DFT results

We ran SevenNet-l3i5 (machine-learned potential) on Fe5Co2Pt2Ni (No. 99) and found that its lowest zone-center optical phonon frequency (negative if imaginary) is 36.45 cm-1.
We ran SCAN on Sn2Ge2SSe3 (I4/mmm) (at 2 GPa) and found that its cell volume per atom is 23.3 A^3/atom.
When YPtPO (No. 129) is calculated with mBEEF, the reflectivity R(λ = 589 nm) is 13.04 %, the index of refraction n for 589 nm light is 2.125, the imaginary part of the refractive index at 589 nm is 0.096, the index of refraction n for 193 nm light is 2.177 and the imaginary part of the refractive index at 193 nm is 1.217.
We ran WC on dhcp Co (magnetic ordering: ferromagnetic) and found that its DOS within ~0.4 eV of EF is 1.002 states/eV per atom, its degree of spin polarisation around EF is -54.42 % and its maximum atom-resolved spin moment is 1.610 μB. In the lab, Co (phase not stated) shows an ordered moment of 1.71 μB (for Co, net of 3d and 4s parts, neutron diffraction).
When Co2Ag3Al3 (No. 123) (at 2.5 GPa) is calculated with r²SCAN+rVV10 (remark: doubtful), the cell volume per atom is 14.0 A^3/atom.
When Au3Cu (No. 44) is calculated with HSE12s, the calculated energy band gap is 0.00 eV. As measured, Au3Cu (ordered L1_2, Pm-3m) has a band gap of 0 eV (metallic, no gap).
We ran optB86b-vdW+U on Mg2MnTeO6 (P1) (spins up-up-down) and found that its total magnetic moment per atom is 0.17 μB/atom.
We ran rVV10 on C2H6Zn (P21/c) (at 3 GPa) (remark: doubtful) and found that its harmonic average of the effective mass of holes over crystal directions is 1.687 m0.
When Sm2Mn2In (No. 127) is calculated with GGA-PBE, the cell volume per atom is 23.0 A^3/atom.
We ran GAM on AgBC4N4 (No. 215) (+1.6% (001) biaxial strain, out-of-plane dimension fixed) and found that its threshold energy for strong absorption (10 per micrometer) is 4.820 eV, its reflectivity R(λ = 589 nm) is 5.933 %, its index of refraction n for 589 nm light is 1.644, its imaginary part of the refractive index at 589 nm is 0.000, its index of refraction n for 193 nm light is 2.028 and its imaginary part of the refractive index at 193 nm is 0.011.
When ScAgCu2F8 (No. 82) (ε_biax = +3.6% in the (001) plane) is calculated with HSE, the maximum atom-resolved spin moment is 0.846 μB, the strain energy is 14.23 meV atom⁻¹ and the mean biaxial stress (tension positive) is 5.005 GPa.
When InMnVF6 (No. 149) (ε = -3.6% along [11-20], all other strain components zero) is calculated with r²SCAN (remark: doubtful: the cells may be in different spin or electronic states, so their differences needn't come from the stated change), the strain energy is -15.02 meV atom⁻¹.
When C14H8N2Se3 (Pca21) (at 8 GPa) is calculated with HSE06+D3, the CBM effective mass is 1.67 m0.
We ran GGA-PBEsol on Pt3S3TeSe2 (No. 8) (+1.6% (001) biaxial strain, out-of-plane dimension fixed) and found that its average distance from each atom to its closest neighbor is 2.442 Å, its shortest S nearest-neighbour distance is 2.355 Å and its largest S–ligand distance in the first coordination shell is 2.459 Å.
When CoNi4Al5 (No. 156) (ε_biax = -2.4% in the (0001) plane) is calculated with DFT-LDA, the calculated energy band gap is 0.00 eV.
When In4S2Se3Te (No. 6) is calculated with mTASK, the calculated minimum direct band gap is 1.134 eV.
When AgCu8 (No. 12) is calculated with r²SCAN, the formation energy per atom is 0.05 eV per atom.
We ran GGA-PBEsol on In2AlN2As (Cm) and found that its formation energy per atom is -0.28 eV per atom.
We ran HSE on CdCN2 (No. 166) (ε_biax = -1.6% in the (0001) plane) (remark: doubtful) and found that its harmonic average of the effective mass of holes over crystal directions is 0.818 m0.
When CaPbC2O6 (No. 148) is calculated with MACE-MPA-0 (machine-learned potential), the VRH shear modulus G is 23.54 GPa, the polycrystalline Young's modulus (Hill) is 63.01 GPa, the elastic constant C11 is 131.4 GPa, the elastic constant C12 is 60.01 GPa, the elastic constant C13 is 51.64 GPa and the elastic constant C33 is 58.90 GPa.
We ran vdW-DF-cx on Cl (No. 64) (at 3 GPa) and found that its lowest zone-center optical phonon frequency (negative if imaginary) is 39.48 cm-1.
We ran GGA-PBEsol on Ti2Pb (No. 63) and found that its cell volume per atom is 18.5 A^3/atom.
We ran GGA-PBEsol on GeBi2S4 (I-4m2) and found that its calculated energy band gap is 0.00 eV.
We ran r²SCAN on CsK2Cr3Te6 (No. 12) (treated as non-magnetic) and found that its total energy with respect to the ferromagnetically initialized calculation is 2259 meV per Cr atom.
When Zn2VSe4 (No. 82) (ε_biax = -1.2% in the (001) plane) is calculated with GGA-PBEsol, the DOS within ~0.2 eV of EF is 0.419 states/eV per atom, the degree of spin polarisation around EF is 99.82 %, the maximum atom-resolved spin moment is 1.060 μB, the strain energy is 1.139 meV atom⁻¹ and the mean biaxial stress (tension positive) is -0.587 GPa.
We ran r²SCAN on AgAl2S4 (No. 111) and found that its DOS within ~0.2 eV of EF is 0.607 states/eV per atom.
When SrCa3Ir2Ag2N2 (No. 69) is calculated with GGA-PBEsol, the ΘD (elastic) is 306.6 K.
We ran SCAN+rVV10 on Cs3FeO4 (No. 139) and found that its calculated energy band gap is 0.36 eV.
We ran PET-OMAD-S+D3(BJ) (machine-learned potential) on cyclohexasulfur (S) and found that its lowest zone-center optical phonon frequency (negative if imaginary) is 109.6 cm-1.
When Nb4Pt5Pd (No. 123) is calculated with HSE, the cell volume per atom is 15.8 A^3/atom.
When YSc4BN6 (No. 10) is calculated with PET-MAD-S 1.6 (machine-learned potential) (remark: without LO-TO splitting), the maximum zone-center phonon frequency (no LO-TO splitting) is 704 cm-1.
We ran r²SCAN on LaNiGa5 (No. 123) and found that its DOS within ~0.2 eV of EF is 0.391 states/eV per atom, its VRH shear modulus G is 48.04 GPa, its polycrystalline Young's modulus (Hill) is 120.2 GPa, its elastic constant C11 is 160.2 GPa, its elastic constant C12 is 36.57 GPa and its elastic constant C13 is 42.53 GPa.